Crystal  Symmetry  Case  Functional  Remark  Isotropic hfcc a(³¹P) [MHz]  Axial hyperfine parameter b of phosphorus-31 (with A∥ = a + 2b) [MHz]
zinc-blende GaP  F-43m  O on P's site, charge 0, spin 1/2, about C3v symmetry, nucleus: P with 4 Ga at 2.36 Å, 5.95 Å from the atom with the most spin, mean of 3 alike  PBEsol on HSE06 geometries  the isotropic part lacks core polarization; in a test radical the isotropic part was over 25% off the all-electron value  54.1  4.87
zinc-blende InP  F-43m  vacancy of P, charge +2, spin 1/2, about C3v symmetry, nucleus: P with 4 In at 2.51 to 2.59 Å, 2.51 Å from the atom with the most spin, mean of 6 alike  r²SCAN on HSE06 geometries  this charge is never the stable one; the isotropic part lacks core polarization  10.3  5.36